Relaxed structures from a DFT study of the etch step CH3Cl(g) → CH3 (on 1 O) + Cl (on 1 Al), with the surface's O-Al and O-Al formed, and O-Al parted (CH3Cl breaking its C-Cl bond) on bare amorphous Al2O3

They can include metastable forms, forms that only their symmetry keeps from distorting, and reference structures, such as a clean host or a free molecule. Many lattices were held, and may come from another functional. Learned potentials proposed many of the starting structures, and made any amorphous part.

A slab (36 Al, 1 C, 1 Cl, 9 H and 57 O atoms), relaxed in r2SCAN+rVV10 with the first 52 atoms held:
104
Lattice="10.3634 0 0 -0.0736 10.699 0 0 0 27.5" pbc="T T F"
H 0.559 4.656 6
H 9.607 0.713 6.199
H 5.632 10.403 6.731
O 0.467 5.129 6.829
O 9.748 10.666 6.761
H 9.216 6.821 7.071
O 5.081 10.394 7.52
H 5.85 3.325 7.611
H 1.074 0.032 7.696
O 8.667 6.339 7.703
O 9.895 2.857 7.856
O 7.309 9.059 7.923
O 7.394 1.112 8.008
O 5.21 2.731 8.013
O 2.407 3.369 8.13
Al 9.449 4.684 8.081
Al 1.776 5.05 8.104
O 2.843 6.349 8.106
Al 8.641 10.293 8.097
O 1.708 0.529 8.281
Al 1.059 2.227 8.485
Al 5.694 1.061 8.626
O 7.882 4.029 8.639
O 9.609 8.793 8.656
Al 8.473 2.212 8.85
Al 5.698 9.097 8.78
Al 8.071 7.672 8.858
O 3.776 9.044 9.201
Al 3.864 3.176 9.336
O 0.419 4.942 9.326
O 9.387 0.712 9.424
Al 3.141 7.388 9.432
O 4.031 1.361 9.509
O 6.329 7.542 9.528
Al 2.936 10.63 9.5
O 5.972 10.427 9.972
Al 6.879 4.149 10.114
O 0.801 2.328 10.245
O 5.134 4.168 10.174
Al 10.305 8.272 10.16
O 1.593 7.613 10.329
O 9.011 7.104 10.36
O 7.605 2.534 10.503
O 2.728 4.054 10.619
Al 0.226 0.58 10.739
O 4.096 6.629 10.674
Al 0.954 4.024 10.781
O 1.936 10.629 10.955
O 7.274 5.504 11.122
Al 5.875 6.843 11.183
O 9.971 9.604 11.252
Al 4.009 4.947 11.604
Al 5.922 10.123 11.685
Al 8.925 6.014 11.78
Al 8.109 1.892 12.025
O 10.106 4.565 11.999
Al 1.833 7.177 12.056
O 6.323 8.401 12.149
O 9.802 1.388 12.179
O 7.277 0.395 12.482
O 2.44 5.616 12.609
O 5.199 5.967 12.644
O 0.11 7.361 12.55
O 4.414 10.522 12.556
O 4.588 3.516 12.727
Al 2.55 10.348 12.668
O 2.568 8.513 12.926
Al 10.084 9.053 12.923
O 2.391 1.475 13.202
O 7.603 2.921 13.314
Al 0.639 1.377 13.476
O 8.508 5.816 13.513
O 0.79 10.318 13.554
Al 3.535 2.63 13.82
Al 5.995 3.274 13.844
Al 6.914 8.36 13.84
O 8.556 9.093 13.811
Al 9.745 4.487 13.859
Al 7.782 10.685 14.149
Al 4.845 0.037 14.336
O 0.086 2.808 14.311
Al 2.331 5.328 14.371
Al 5.101 6.06 14.362
O 5.017 1.802 14.515
O 6.28 9.878 14.597
O 0.626 5.494 14.733
Al 2.691 8.34 14.74
O 2.893 3.807 14.872
O 6.06 4.665 14.945
O 3.482 6.658 14.891
O 6.422 7.092 14.858
O 3.434 9.888 14.996
Al 7.675 5.702 15.148
O 8.629 0.961 15.279
O 8.66 4.184 15.438
Al 9.135 2.557 15.464
Al 10.287 6.934 15.456
O 1.134 8.107 15.454
O 8.743 6.772 16.079
H 1.968 1.966 16.238
H 0.93 0.459 16.334
C 1.366 1.307 16.862
Cl -0.001 2.345 17.473
H 1.902 0.98 17.748

A slab (36 Al, 1 C, 1 Cl, 9 H and 57 O atoms), relaxed in r2SCAN+rVV10 with the first 52 atoms held:
104
Lattice="10.3634 0 0 -0.0736 10.699 0 0 0 27.5" pbc="T T F"
H 0.559 4.656 6
H 9.607 0.713 6.199
H 5.632 10.403 6.731
O 0.467 5.129 6.829
O 9.748 10.666 6.761
H 9.216 6.821 7.071
O 5.081 10.394 7.52
H 5.85 3.325 7.611
H 1.074 0.032 7.696
O 8.667 6.339 7.703
O 9.895 2.857 7.856
O 7.309 9.059 7.923
O 7.394 1.112 8.008
O 5.21 2.731 8.013
O 2.407 3.369 8.13
Al 9.449 4.684 8.081
Al 1.776 5.05 8.104
O 2.843 6.349 8.106
Al 8.641 10.293 8.097
O 1.708 0.529 8.281
Al 1.059 2.227 8.485
Al 5.694 1.061 8.626
O 7.882 4.029 8.639
O 9.609 8.793 8.656
Al 8.473 2.212 8.85
Al 5.698 9.097 8.78
Al 8.071 7.672 8.858
O 3.776 9.044 9.201
Al 3.864 3.176 9.336
O 0.419 4.942 9.326
O 9.387 0.712 9.424
Al 3.141 7.388 9.432
O 4.031 1.361 9.509
O 6.329 7.542 9.528
Al 2.936 10.63 9.5
O 5.972 10.427 9.972
Al 6.879 4.149 10.114
O 0.801 2.328 10.245
O 5.134 4.168 10.174
Al 10.305 8.272 10.16
O 1.593 7.613 10.329
O 9.011 7.104 10.36
O 7.605 2.534 10.503
O 2.728 4.054 10.619
Al 0.226 0.58 10.739
O 4.096 6.629 10.674
Al 0.954 4.024 10.781
O 1.936 10.629 10.955
O 7.274 5.504 11.122
Al 5.875 6.843 11.183
O 9.971 9.604 11.252
Al 4.009 4.947 11.604
Al 8.871 5.914 11.707
Al 5.94 10.156 11.699
Al 8.142 1.918 12.023
O 10.093 4.573 11.954
Al 1.945 7.24 12.076
O 9.832 1.383 12.191
O 6.333 8.429 12.174
O 7.319 0.413 12.467
O 2.475 5.65 12.591
O 5.214 5.967 12.632
O 4.455 10.589 12.597
O 4.575 3.511 12.713
Al 2.577 10.446 12.672
O 0.281 7.502 12.868
O 2.714 8.58 12.899
Al 10.11 9.181 12.914
O 7.584 3.019 13.204
O 2.364 1.49 13.289
O 8.638 5.918 13.466
Al 0.528 1.353 13.649
O 0.87 10.313 13.572
Al 6.003 3.307 13.823
Al 9.794 4.447 13.842
O 8.607 9.131 13.803
Al 3.539 2.644 13.864
Al 6.948 8.426 13.878
Al 7.97 0.066 14.12
O 0.277 2.939 14.333
Al 4.915 0.087 14.386
Al 2.374 5.333 14.366
Al 5.129 6.063 14.359
O 5.062 1.843 14.531
O 0.681 5.521 14.613
O 6.399 9.988 14.648
Al 10.17 7.02 14.724
Al 2.833 8.366 14.683
O 6.429 7.126 14.837
O 9.121 1.059 14.879
O 3.068 3.904 14.904
O 6.13 4.703 14.916
O 3.504 6.698 14.868
Al 7.74 5.731 15.125
O 3.565 9.861 15.076
O 8.714 4.188 15.34
O 1.144 8.152 15.367
Al 9.443 2.637 15.669
O 8.856 6.933 15.802
H 10.219 9.493 16.328
C 0.791 8.972 16.53
H 1.585 9.7 16.7
H 0.665 8.318 17.393
Cl 10.024 2.252 17.646

A slab (36 Al, 1 C, 1 Cl, 9 H and 57 O atoms), relaxed in r2SCAN+rVV10 with the first 52 atoms held:
104
Lattice="10.3634 0 0 -0.0736 10.699 0 0 0 27.5" pbc="T T F"
H 0.559 4.656 6
H 9.607 0.713 6.199
H 5.632 10.403 6.731
O 0.467 5.129 6.829
O 9.748 10.666 6.761
H 9.216 6.821 7.071
O 5.081 10.394 7.52
H 5.85 3.325 7.611
H 1.074 0.032 7.696
O 8.667 6.339 7.703
O 9.895 2.857 7.856
O 7.309 9.059 7.923
O 7.394 1.112 8.008
O 5.21 2.731 8.013
O 2.407 3.369 8.13
Al 9.449 4.684 8.081
Al 1.776 5.05 8.104
O 2.843 6.349 8.106
Al 8.641 10.293 8.097
O 1.708 0.529 8.281
Al 1.059 2.227 8.485
Al 5.694 1.061 8.626
O 7.882 4.029 8.639
O 9.609 8.793 8.656
Al 8.473 2.212 8.85
Al 5.698 9.097 8.78
Al 8.071 7.672 8.858
O 3.776 9.044 9.201
Al 3.864 3.176 9.336
O 0.419 4.942 9.326
O 9.387 0.712 9.424
Al 3.141 7.388 9.432
O 4.031 1.361 9.509
O 6.329 7.542 9.528
Al 2.936 10.63 9.5
O 5.972 10.427 9.972
Al 6.879 4.149 10.114
O 0.801 2.328 10.245
O 5.134 4.168 10.174
Al 10.305 8.272 10.16
O 1.593 7.613 10.329
O 9.011 7.104 10.36
O 7.605 2.534 10.503
O 2.728 4.054 10.619
Al 0.226 0.58 10.739
O 4.096 6.629 10.674
Al 0.954 4.024 10.781
O 1.936 10.629 10.955
O 7.274 5.504 11.122
Al 5.875 6.843 11.183
O 9.971 9.604 11.252
Al 4.009 4.947 11.604
Al 5.887 10.107 11.678
Al 8.947 6.036 11.779
Al 8.093 1.823 11.99
O 10.146 4.615 11.998
Al 1.832 7.175 12.051
O 6.291 8.392 12.147
O 9.776 1.37 12.176
O 7.252 0.362 12.472
O 0.106 7.341 12.495
O 4.397 10.54 12.544
O 2.461 5.625 12.619
O 5.211 5.95 12.648
O 4.557 3.493 12.717
Al 2.525 10.354 12.695
O 2.545 8.512 12.934
Al 10.095 9.018 12.928
O 2.344 1.49 13.222
O 7.569 2.796 13.402
Al 0.594 1.373 13.518
O 8.523 5.824 13.499
O 0.769 10.314 13.549
Al 3.488 2.631 13.843
Al 6.909 8.341 13.823
O 8.544 9.054 13.777
Al 5.916 3.277 13.854
Al 9.887 4.644 13.879
Al 7.793 10.623 14.133
O 0.002 2.881 14.189
Al 4.848 0.044 14.321
Al 2.395 5.382 14.385
Al 5.134 6.065 14.37
O 4.995 1.809 14.519
O 6.274 9.862 14.588
Al 8.719 2.626 14.84
O 0.712 5.577 14.799
Al 2.686 8.368 14.754
O 2.93 3.854 14.889
O 6.084 4.657 14.931
O 3.533 6.702 14.897
O 6.459 7.086 14.871
O 3.418 9.924 14.945
O 8.68 0.969 15.173
Al 7.739 5.744 15.151
O 8.691 4.222 15.419
O 1.166 8.154 15.519
Al 0.09 6.888 15.843
O 8.799 6.766 16.123
H 1.448 3.824 16.938
H 10.082 4.191 17.293
C 0.742 4.232 17.66
Cl 1.147 5.989 17.844
H 0.854 3.794 18.648

A slab (36 Al, 1 C, 1 Cl, 9 H and 57 O atoms), relaxed in r2SCAN+rVV10 with the first 52 atoms held:
104
Lattice="10.3634 0 0 -0.0736 10.699 0 0 0 27.5" pbc="T T F"
H 0.559 4.656 6
H 9.607 0.713 6.199
H 5.632 10.403 6.731
O 0.467 5.129 6.829
O 9.748 10.666 6.761
H 9.216 6.821 7.071
O 5.081 10.394 7.52
H 5.85 3.325 7.611
H 1.074 0.032 7.696
O 8.667 6.339 7.703
O 9.895 2.857 7.856
O 7.309 9.059 7.923
O 7.394 1.112 8.008
O 5.21 2.731 8.013
O 2.407 3.369 8.13
Al 9.449 4.684 8.081
Al 1.776 5.05 8.104
O 2.843 6.349 8.106
Al 8.641 10.293 8.097
O 1.708 0.529 8.281
Al 1.059 2.227 8.485
Al 5.694 1.061 8.626
O 7.882 4.029 8.639
O 9.609 8.793 8.656
Al 8.473 2.212 8.85
Al 5.698 9.097 8.78
Al 8.071 7.672 8.858
O 3.776 9.044 9.201
Al 3.864 3.176 9.336
O 0.419 4.942 9.326
O 9.387 0.712 9.424
Al 3.141 7.388 9.432
O 4.031 1.361 9.509
O 6.329 7.542 9.528
Al 2.936 10.63 9.5
O 5.972 10.427 9.972
Al 6.879 4.149 10.114
O 0.801 2.328 10.245
O 5.134 4.168 10.174
Al 10.305 8.272 10.16
O 1.593 7.613 10.329
O 9.011 7.104 10.36
O 7.605 2.534 10.503
O 2.728 4.054 10.619
Al 0.226 0.58 10.739
O 4.096 6.629 10.674
Al 0.954 4.024 10.781
O 1.936 10.629 10.955
O 7.274 5.504 11.122
Al 5.875 6.843 11.183
O 9.971 9.604 11.252
Al 4.009 4.947 11.604
Al 5.885 10.108 11.679
Al 8.944 6.033 11.776
Al 8.094 1.828 11.995
O 10.148 4.62 11.999
Al 1.831 7.178 12.053
O 6.288 8.393 12.148
O 9.777 1.363 12.18
O 7.247 0.368 12.472
O 0.108 7.347 12.501
O 4.393 10.534 12.549
O 2.461 5.628 12.613
O 5.212 5.943 12.643
O 4.56 3.486 12.713
Al 2.52 10.35 12.7
Al 10.083 9.022 12.922
O 2.54 8.507 12.953
O 2.339 1.48 13.233
O 7.574 2.797 13.411
Al 0.586 1.366 13.531
O 8.522 5.835 13.494
O 0.765 10.302 13.562
Al 3.489 2.626 13.84
Al 6.907 8.345 13.826
O 8.54 9.061 13.775
Al 5.918 3.272 13.855
Al 9.888 4.652 13.887
Al 7.792 10.632 14.133
O 0.007 2.887 14.182
Al 4.847 0.042 14.326
Al 2.395 5.38 14.373
Al 5.137 6.055 14.362
O 4.994 1.806 14.52
O 6.276 9.867 14.594
O 0.719 5.584 14.804
Al 2.695 8.36 14.773
Al 8.733 2.639 14.857
O 2.95 3.861 14.882
O 6.085 4.653 14.933
O 3.543 6.69 14.899
O 6.449 7.086 14.866
O 3.426 9.915 14.961
Al 7.742 5.755 15.145
O 8.694 0.975 15.164
O 8.703 4.244 15.41
O 1.233 8.095 15.626
Al 0.085 6.872 15.87
O 8.782 6.813 16.098
H 2.528 4.654 17.15
H 2.95 6.366 17.53
C 2.432 5.471 17.865
Cl 0.678 5.885 17.991
H 2.746 5.173 18.861

A slab (36 Al, 1 C, 1 Cl, 9 H and 57 O atoms), relaxed in r2SCAN+rVV10 with the first 52 atoms held:
104
Lattice="10.3634 0 0 -0.0736 10.699 0 0 0 27.5" pbc="T T F"
H 0.559 4.656 6
H 9.607 0.713 6.199
H 5.632 10.403 6.731
O 0.467 5.129 6.829
O 9.748 10.666 6.761
H 9.216 6.821 7.071
O 5.081 10.394 7.52
H 5.85 3.325 7.611
H 1.074 0.032 7.696
O 8.667 6.339 7.703
O 9.895 2.857 7.856
O 7.309 9.059 7.923
O 7.394 1.112 8.008
O 5.21 2.731 8.013
O 2.407 3.369 8.13
Al 9.449 4.684 8.081
Al 1.776 5.05 8.104
O 2.843 6.349 8.106
Al 8.641 10.293 8.097
O 1.708 0.529 8.281
Al 1.059 2.227 8.485
Al 5.694 1.061 8.626
O 7.882 4.029 8.639
O 9.609 8.793 8.656
Al 8.473 2.212 8.85
Al 5.698 9.097 8.78
Al 8.071 7.672 8.858
O 3.776 9.044 9.201
Al 3.864 3.176 9.336
O 0.419 4.942 9.326
O 9.387 0.712 9.424
Al 3.141 7.388 9.432
O 4.031 1.361 9.509
O 6.329 7.542 9.528
Al 2.936 10.63 9.5
O 5.972 10.427 9.972
Al 6.879 4.149 10.114
O 0.801 2.328 10.245
O 5.134 4.168 10.174
Al 10.305 8.272 10.16
O 1.593 7.613 10.329
O 9.011 7.104 10.36
O 7.605 2.534 10.503
O 2.728 4.054 10.619
Al 0.226 0.58 10.739
O 4.096 6.629 10.674
Al 0.954 4.024 10.781
O 1.936 10.629 10.955
O 7.274 5.504 11.122
Al 5.875 6.843 11.183
O 9.971 9.604 11.252
Al 4.009 4.947 11.604
Al 5.889 10.107 11.678
Al 8.947 6.036 11.779
Al 8.093 1.825 11.991
O 10.145 4.615 11.999
Al 1.833 7.173 12.05
O 6.291 8.392 12.146
O 9.777 1.372 12.176
O 7.253 0.364 12.474
O 0.107 7.341 12.495
O 4.4 10.543 12.543
O 2.461 5.625 12.622
O 5.21 5.951 12.648
O 4.559 3.493 12.717
Al 2.528 10.356 12.692
O 2.55 8.513 12.925
Al 10.098 9.019 12.93
O 2.348 1.492 13.222
O 7.571 2.797 13.404
Al 0.598 1.375 13.514
O 8.522 5.825 13.5
O 0.773 10.317 13.545
Al 3.491 2.633 13.845
Al 6.909 8.341 13.822
O 8.546 9.054 13.778
Al 5.918 3.277 13.854
Al 9.886 4.643 13.881
Al 7.793 10.623 14.135
O 0.002 2.879 14.19
Al 4.85 0.045 14.321
Al 2.391 5.382 14.389
Al 5.13 6.067 14.37
O 4.997 1.81 14.521
O 6.274 9.861 14.588
Al 2.685 8.371 14.744
Al 8.72 2.624 14.844
O 0.708 5.576 14.805
O 2.934 3.856 14.889
O 6.082 4.659 14.931
O 3.529 6.704 14.899
O 6.455 7.086 14.87
O 3.418 9.925 14.942
Al 7.735 5.743 15.149
O 8.673 0.969 15.181
O 8.69 4.223 15.419
O 1.153 8.165 15.486
Al 0.081 6.901 15.829
O 8.794 6.766 16.122
H 1.381 3.86 17.071
H 10.021 4.312 17.338
C 0.667 4.334 17.744
Cl 1.14 6.078 17.848
H 0.726 3.944 18.756
